First-principles data

We ran r2SCAN+rVV10 on a surface Co atom (bonded to 9 Co, and to C of the adsorbate; level with the adsorbate-free surface's top heavy atom) beside reacted thiophene (rearranged) on bare Co(0001) (coverage 1.19 per nm²) (remark: other products may be lower) and found that its shortest Co–Co bond length is 2.39 Å, its longest Co–Co bond length is 2.52 Å and its bond length between surface Co and adsorbate C is 2.00 Å.